Calculated properties

crystal, symmetry, functional, result
Zn2SeTe, P3m1, DFT (PBEsol), incompressibility 56 GPa
H3Mo2W, #63, HSE06 hybrid DFT, electronic density of states near the Fermi level (within about 0.4 eV) 0.330 states/eV per atom; Hill-averaged shear modulus GH 164.3 GPa; polycrystalline Young's modulus (Hill) 417.6 GPa; highest zone-center phonon frequency of the computed cell 1108 1/cm; mixing enthalpy with respect to P63/mmc WH and P63/mmc MoH -1.980 meV per atom; Poisson's ratio νH in the Hill approximation 0.271